Mg2Ga2SeS4 [P-3m1]
functional: HSE06
calculated E_gap: 1.34 eV

calcium magnesium protactinium nitride (Ca3MgPa2N6) [C2/m]
functional: r2SCAN
hole effective mass at 3° from the a* axis: 0.66 m₀
hole effective mass along the b axis: 5.3 m₀
hole effective mass m_h* at 3° from [001]: 5.9 m₀